* rhombohedral SnPbSc2O6 (R3): GGA-PBEsol elastic Debye temperature 426.7 K
* cubic Pb2Sr6SO (Fm-3m): AM05 elastic Debye temperature 235.9 K
* Li2ZnCl2Br2 (Cmmm): GGA-PBEsol elastic Debye temperature 242.7 K
* trigonal HfCdN2 (P3m1): HISS elastic Debye temperature 388.4 K
* Ge3C (C2/m): GFN1-xTB (tight binding) elastic Debye temperature 387.1 K
* rhombohedral GaPdCaGe (R3m): GGA-PBEsol elastic Debye temperature 262.6 K
* hexagonal SnBaTeO6 (P-6c2): GGA-PBEsol elastic Debye temperature 341.8 K
* tetragonal CdZn2BeS4 (P-42m): GGA-PBEsol elastic Debye temperature 351.3 K
* orthorhombic Al3AgSc4 (Pmmm): GGA-PBEsol elastic Debye temperature 391.9 K
* orthorhombic Rh2TiHfBa2Sb4 (C222): GGA-PBEsol elastic Debye temperature 131.8 K
* orthorhombic ordered In0.4Ga0.6N (Imm2): PET-OMat-S (machine-learned potential) elastic Debye temperature 495.4 K
* tetragonal WGeO4 (I41md): PET-OMAD-S (machine-learned potential) elastic Debye temperature 496.2 K